Computed values

According to r2SCAN+rVV10, ordered FrBr0.75Cl0.25 (Pm-3m) has an average on-site force constant of Fr of 26 N/m, an average on-site force constant of Br of 26 N/m and an average on-site force constant of Cl of 17 N/m.
According to r2SCAN+U, Sr2Mn2O5 (Pbam) has an average on-site force constant of Sr of 119 N/m, an average on-site force constant of Mn of 327 N/m and an average on-site force constant of O of 168 N/m.
At the r2SCAN meta-GGA level, AgSnO(PO4) (C2/c) shows an average on-site force constant of Ag of 81 N/m, an average on-site force constant of Sn of 423 N/m, an average on-site force constant of P of 937 N/m and an average on-site force constant of O of 309 N/m.
At the r2SCAN+rVV10 level, Cu2ZnSnTe2Se2 (Fmm2) shows an average on-site force constant of Cu of 68 N/m, an average on-site force constant of Zn of 84 N/m, an average on-site force constant of Sn of 154 N/m, an average on-site force constant of Te of 132 N/m and an average on-site force constant of Se of 121 N/m.
According to r2SCAN meta-GGA, LuY15O24 (C2) has an average on-site force constant of Lu of 250 N/m, an average on-site force constant of Y of 249 N/m and an average on-site force constant of O of 165 N/m.
At the r2SCAN+rVV10 level, Hg3BeTe4 (P-43m) shows an average on-site force constant of Hg of 66 N/m, an average on-site force constant of Be of 80 N/m and an average on-site force constant of Te of 110 N/m.
At the r2SCAN meta-GGA level, ordered Cd0.5Zn0.5O (Pmn21) shows an average on-site force constant of Cd of 152 N/m, an average on-site force constant of Zn of 163 N/m and an average on-site force constant of O of 176 N/m.
According to r2SCAN+rVV10, Ca5Bi3F (I4/mcm) has an average on-site force constant of Ca of 65 N/m, an average on-site force constant of Bi of 76 N/m and an average on-site force constant of F of 71 N/m.
According to r2SCAN meta-GGA, Cu2SiSe3 (Cmc21) has an average on-site force constant of Cu of 65 N/m, an average on-site force constant of Si of 209 N/m and an average on-site force constant of Se of 150 N/m.
At the r2SCAN meta-GGA level, TiCuGe (Pnma) shows an average on-site force constant of Ti of 132 N/m, an average on-site force constant of Cu of 120 N/m and an average on-site force constant of Ge of 186 N/m.
At the r2SCAN meta-GGA level, RhSn2 (Cmce) shows an average on-site force constant of Rh of 127 N/m and an average on-site force constant of Sn of 118 N/m.
According to r2SCAN meta-GGA, BaCa2AgF8 (P-1) has an average on-site force constant of Ag of 197 N/m, an average on-site force constant of Ba of 152 N/m, an average on-site force constant of Ca of 114 N/m and an average on-site force constant of F of 80 N/m.
According to r2SCAN+U, Ca3Cr2O7 (Cmc21) has an average on-site force constant of Ca of 122 N/m, an average on-site force constant of Cr of 385 N/m and an average on-site force constant of O of 192 N/m.
According to r2SCAN meta-GGA, ZnV2S4 (Ima2) has an average on-site force constant of Zn of 108 N/m, an average on-site force constant of V of 169 N/m and an average on-site force constant of S of 151 N/m.
According to r2SCAN meta-GGA, Ca6ZrS8 (Fm-3m) has an average on-site force constant of Ca of 90 N/m, an average on-site force constant of Zr of 166 N/m and an average on-site force constant of S of 102 N/m.
At the r2SCAN meta-GGA level, Zn3WN4 (Pmn21) shows an average on-site force constant of Zn of 141 N/m, an average on-site force constant of W of 772 N/m and an average on-site force constant of N of 282 N/m.